First-principles data

[r2SCAN] VPt3(0001) slab (space group P63/mmc), 4.5 Å thick: ⟨d_NN⟩ = 2.571 Å, film thickness measured between the outermost atomic centers = 2.351 Å, minimum nearest-neighbour distance = 2.571 Å
[r2SCAN] GaAl2AsSb2(010) slab (space group Cm), 4.2 Å thick: E_vac − E_VBM = 5.4 eV
[optPBE-vdW] Zr4BTe4 (space group C2/m): density of states N(E) averaged over approximately E_F ± 0.4 eV = 0.377 states/eV per atom
[HSE06] CuHgF5 (space group C2/m), Cd_Hg center, 1 of 4 replaced (remark: doubtful: the cell isn't fully relaxed): calculated widest band gap in the vicinity of the Fermi level = 2.348 eV, calculated E_LUMO − E_HOMO = 2.348 eV, total magnetization of the cell = 0.000 μB, largest on-site spin moment = 1.301 μB
[r2SCAN] Ag7Al3 (space group P1), neutral v_Al center (site 1 of 3), 30-atom supercell: average nearest-neighbor outward relaxation at the defect site = -0.012 Å, maximum change in position of a host atom = 0.085 Å
[HSE06] BaZrSiO5 (space group C2/c), neutral H_i center, 32-atom supercell: calculated widest band gap in the vicinity of the Fermi level = 3.551 eV, calculated E_LUMO − E_HOMO = 3.551 eV, total magnetization of the cell = 1 μB
[HSE06] Bi2Si3O9 (space group P63/m), Rh_Bi center, 1 of 4 replaced: cell length a = 6.683 Å, cell length c = 9.658 Å, average nearest-neighbor distance at the 3-coordinate dopant site = 1.932 Å, ΔV_atom/V_atom = -4.975 %
[r²SCAN+rVV10] KMnSbI6(11-20) slab (space group P312), 3.8 Å thick (remark: doubtful: it includes the strain energy of another functional's geometry): E_surf = 0.2 J/m2